DFT results

formula	space group	method	remark	result
HgP2	P63/mmc	PBEsol	-	single-crystal elastic constant C33 24.17 GPa; single-crystal elastic constant C44 5.89 GPa; VRH Poisson's ratio 0.257
AuCs5As2	R-3m	PBEsol	-	single-crystal elastic constant C33 40.38 GPa; single-crystal elastic constant C44 3.87 GPa; VRH Poisson's ratio 0.326; longitudinal acoustic velocity (polycrystalline average) 2.179 km/s; polycrystalline transverse sound velocity 1.107 km/s; Debye temperature derived from elastic moduli 109.5 K
Pb2GeBr6	P-31m	vdW-DF2	-	single-crystal elastic constant C33 17.48 GPa; single-crystal elastic constant C44 5.64 GPa; VRH Poisson's ratio 0.305
Hf2ZrC2N	P3m1	PBEsol	-	single-crystal elastic constant C33 491.6 GPa; single-crystal elastic constant C44 203.9 GPa; VRH Poisson's ratio 0.195; longitudinal acoustic velocity (polycrystalline average) 6.813 km/s; polycrystalline transverse sound velocity 4.194 km/s; Debye temperature derived from elastic moduli 599.5 K
V2Ti2HfN5	I4/mmm	PBEsol	-	single-crystal elastic constant C33 600.1 GPa; single-crystal elastic constant C44 137.5 GPa; VRH Poisson's ratio 0.250; longitudinal acoustic velocity (polycrystalline average) 8.291 km/s; polycrystalline transverse sound velocity 4.786 km/s; Debye temperature derived from elastic moduli 746.9 K
Hf4NbN4	I4/m	PBEsol	-	single-crystal elastic constant C33 519.4 GPa; single-crystal elastic constant C44 123.5 GPa; VRH Poisson's ratio 0.255; longitudinal acoustic velocity (polycrystalline average) 5.944 km/s; polycrystalline transverse sound velocity 3.410 km/s; Debye temperature derived from elastic moduli 487.8 K
MnY2MgB	P4/mmm	PBEsol	-	single-crystal elastic constant C33 172.7 GPa; single-crystal elastic constant C44 37.91 GPa; maximum local spin moment 2.310 μB; VRH Poisson's ratio 0.227; longitudinal acoustic velocity (polycrystalline average) 5.521 km/s; polycrystalline transverse sound velocity 3.281 km/s
Y2SiS	I41/amd	PBEsol	-	single-crystal elastic constant C33 201.4 GPa; single-crystal elastic constant C44 33.77 GPa; VRH Poisson's ratio 0.238
μ-phase Ni7Ta6	-	PBEsol	-	single-crystal elastic constant C33 422.7 GPa; single-crystal elastic constant C44 91.76 GPa; VRH Poisson's ratio 0.301; longitudinal acoustic velocity (polycrystalline average) 5.192 km/s; polycrystalline transverse sound velocity 2.768 km/s; Debye temperature derived from elastic moduli 387.3 K
Mo12NbTa	R-3	PBEsol	-	single-crystal elastic constant C33 398.1 GPa; single-crystal elastic constant C44 137.4 GPa; largest normal-mode wavenumber at the simulation cell's Brillouin-zone center 269.4 1/cm; mixing energy relative to NbMo6 and TaMo6 in the R-3 structure -0.305 meV/atom; VRH Poisson's ratio 0.307; longitudinal acoustic velocity (polycrystalline average) 6.280 km/s
Sn2ZrS6	P-31m	LDA	-	single-crystal elastic constant C33 34.63 GPa; single-crystal elastic constant C44 11.98 GPa; VRH Poisson's ratio 0.273
Al2SiS	I-42d	PBEsol	-	single-crystal elastic constant C33 103.1 GPa; single-crystal elastic constant C44 42.52 GPa; VRH Poisson's ratio 0.294; longitudinal acoustic velocity (polycrystalline average) 7.177 km/s; polycrystalline transverse sound velocity 3.877 km/s; Debye temperature derived from elastic moduli 462.8 K
CrRbSe2	R-3m	PBEsol	-	single-crystal elastic constant C33 85.74 GPa; single-crystal elastic constant C44 30.04 GPa; maximum local spin moment 2.991 μB; VRH Poisson's ratio 0.254; longitudinal acoustic velocity (polycrystalline average) 4.135 km/s; polycrystalline transverse sound velocity 2.375 km/s
mu-Co7Ta6	-	PBEsol	-	single-crystal elastic constant C33 468.4 GPa; single-crystal elastic constant C44 95.04 GPa; VRH Poisson's ratio 0.298; longitudinal acoustic velocity (polycrystalline average) 5.361 km/s; polycrystalline transverse sound velocity 2.877 km/s; Debye temperature derived from elastic moduli 404.4 K
potarite (PdHg)	P4/mmm	r2SCAN	-	single-crystal elastic constant C33 159.5 GPa; single-crystal elastic constant C44 46.76 GPa; VRH Poisson's ratio 0.378; longitudinal acoustic velocity (polycrystalline average) 3.481 km/s; polycrystalline transverse sound velocity 1.542 km/s; Debye temperature derived from elastic moduli 198.9 K
Ti4C3Bi	P63/mmc	PBEsol	-	single-crystal elastic constant C33 277.7 GPa; single-crystal elastic constant C44 75.33 GPa; VRH Poisson's ratio 0.264
CaRhBi2	P4/nmm	PBEsol	-	single-crystal elastic constant C33 76.10 GPa; single-crystal elastic constant C44 24.26 GPa; VRH Poisson's ratio 0.302; longitudinal acoustic velocity (polycrystalline average) 3.019 km/s; polycrystalline transverse sound velocity 1.608 km/s; Debye temperature derived from elastic moduli 183.9 K
SrRhAuGa2	P4/nmm	PBEsol	-	single-crystal elastic constant C33 110.0 GPa; single-crystal elastic constant C44 33.50 GPa; VRH Poisson's ratio 0.345; longitudinal acoustic velocity (polycrystalline average) 3.844 km/s; polycrystalline transverse sound velocity 1.868 km/s; Debye temperature derived from elastic moduli 231.2 K
CaPtPdGa2	P4/nmm	PBEsol	-	single-crystal elastic constant C33 164.6 GPa; single-crystal elastic constant C44 43.24 GPa; VRH Poisson's ratio 0.368; longitudinal acoustic velocity (polycrystalline average) 4.163 km/s; polycrystalline transverse sound velocity 1.903 km/s; Debye temperature derived from elastic moduli 242.3 K
Pt3Mo	P63/mmc	HSE06	-	single-crystal elastic constant C33 488.7 GPa; single-crystal elastic constant C44 93.78 GPa; VRH Poisson's ratio 0.331; longitudinal acoustic velocity (polycrystalline average) 4.878 km/s; polycrystalline transverse sound velocity 2.452 km/s; Debye temperature derived from elastic moduli 331.6 K
AlCu2Ni	P4/mmm	HSE03	-	single-crystal elastic constant C33 199.8 GPa; single-crystal elastic constant C44 82.33 GPa; VRH Poisson's ratio 0.330
Hg4BeSe5	I-4	PBEsol	-	single-crystal elastic constant C33 71.90 GPa; single-crystal elastic constant C44 26.91 GPa; VRH Poisson's ratio 0.349
Ti8C3P2N3	P-3m1	PBEsol	-	single-crystal elastic constant C33 439.7 GPa; single-crystal elastic constant C44 201.9 GPa; VRH Poisson's ratio 0.226
Sn4CuTi	P4/mcc	PBEsol	-	single-crystal elastic constant C33 139.5 GPa; single-crystal elastic constant C44 18.64 GPa; VRH Poisson's ratio 0.336; longitudinal acoustic velocity (polycrystalline average) 3.988 km/s; polycrystalline transverse sound velocity 1.982 km/s; Debye temperature derived from elastic moduli 241.9 K
TcAg2I6	R-3	rVV10	-	single-crystal elastic constant C33 33.34 GPa; single-crystal elastic constant C44 9.91 GPa; VRH Poisson's ratio 0.322
AlWTa2	P4/mmm	HSE06	-	single-crystal elastic constant C33 364.1 GPa; single-crystal elastic constant C44 119.8 GPa; VRH Poisson's ratio 0.295; longitudinal acoustic velocity (polycrystalline average) 4.938 km/s; polycrystalline transverse sound velocity 2.661 km/s; Debye temperature derived from elastic moduli 345.6 K
Pd4RhCa5	P4/mmm	PBEsol	-	single-crystal elastic constant C33 87.94 GPa; single-crystal elastic constant C44 30.86 GPa; VRH Poisson's ratio 0.319; longitudinal acoustic velocity (polycrystalline average) 4.181 km/s; polycrystalline transverse sound velocity 2.155 km/s; Debye temperature derived from elastic moduli 263.0 K
LaRhAsO	P4/nmm	PBEsol	-	single-crystal elastic constant C33 117.1 GPa; single-crystal elastic constant C44 50.98 GPa; VRH Poisson's ratio 0.295; longitudinal acoustic velocity (polycrystalline average) 4.577 km/s; polycrystalline transverse sound velocity 2.467 km/s; Debye temperature derived from elastic moduli 315.2 K
RhCoBaGe2	I-4m2	PBEsol	-	single-crystal elastic constant C33 70.11 GPa; single-crystal elastic constant C44 53.63 GPa; VRH Poisson's ratio 0.252; longitudinal acoustic velocity (polycrystalline average) 4.181 km/s; polycrystalline transverse sound velocity 2.407 km/s; Debye temperature derived from elastic moduli 293.8 K
Ga2V5Si	I4/mcm	HSE06	-	single-crystal elastic constant C33 304.2 GPa; single-crystal elastic constant C44 75.54 GPa; VRH Poisson's ratio 0.289
InY2CaN	P4/mmm	PBEsol	-	single-crystal elastic constant C33 145.3 GPa; single-crystal elastic constant C44 63.60 GPa; VRH Poisson's ratio 0.188
Rb2TlFeO4	I-4	r2SCAN	not the ground state	single-crystal elastic constant C33 43.25 GPa; single-crystal elastic constant C44 22.24 GPa; maximum local spin moment 3.933 μB; VRH Poisson's ratio 0.390; longitudinal acoustic velocity (polycrystalline average) 3.421 km/s; polycrystalline transverse sound velocity 1.452 km/s